Calculated properties

crystal & case & method & remark & result \\
\hline
low-density amorphous InGaZnO$_{4}$ (5.53 g/cm³) & O atom (of a hydroxyl; neighbours In at 2.19 Å (which has 6 O), In at 2.20 Å (6 O); H at 0.965 Å; 0.97 Å from the defect) at interstitial H (charge +1; as a hydroxyl; nearest metals In at 2.7 Å, In at 2.7 Å, Ga at 2.9 Å, In at 3.6 Å and Ga at 4.0 Å), broadened by 1 eV, energy scale aligned to the experimental peak of ZnO & r2SCAN with half a core hole & such values missed their lab check; a learned potential made the glass & onset energy of the oxygen K-edge NEXAFS spectrum at the 0.25 Mb level 532.71 eV; O K-edge XAS centroid (528–548 eV) 539.79 eV; O K-edge XANES peak energy (peak 1 of 3) 535.6 eV; O K-edge NEXAFS peak energy (2nd peak out of 3) 540.1 eV; O K-edge photoabsorption peak location (no. 3 of 3) 544.6 eV \\
α-cristobalite SiO2(101) with 4.9 single silanols per nm² & band of the O-H stretch of weakly hydrogen-bonded OH bonded to Si (one mode per cell) at the reacting site after the step O-H* + SiMe2(NMe2)2 → O-SiMe(NMe2)2* + CH4, 1.6 nm² cell & rev-vdW-DF2 & the product may have lower forms & average length of the stretching bonds 0.978 Å \\
the reaction Ir(CH2CHCH2)(CO)2* → Ir(CO)2* + CH2CHCH2* on Si-terminated IrSi(011) (axes b < a < c) & - & harmonic transition-state theory on r2SCAN+rVV10//rev-vdW-DF2 & the same calculation in rev-vdW-DF2 missed its lab check on barriers & log10 k$_{fwd}$ (s⁻¹) at 200 °C 11.6; log10 k$_{fwd}$ (s⁻¹) at 300 °C 11.8; log10 k$_{fwd}$ (s⁻¹) at 400 °C 12.0; common logarithm of the rate constant of the back reaction in s⁻¹ per site, at 300 °C and unit coverages 3.4 \\